Computed values

When CsBiN [C2/m] (+2% (010) biaxial strain) is calculated with DFT (r2SCAN), the longest distance from Cs to its first shell of neighbours is 3.375 Å and the strain normal to the (010) plane is -1.456 %. We ran DFT (r2SCAN) on XA-type Fe2CoSi and found that its formation energy is -0.32 eV/atom. When ordered Hf0.5Zr0.5MoSi [Cm] is calculated with PET-MAD-S 1.6 (machine-learned potential) (remark: without LO-TO splitting), the highest zone-center phonon is 388 cm-1. When cubic Sr2IrNiO6 is calculated with DFT (PBEsol), the magnetic moment is 0.49 μB/atom.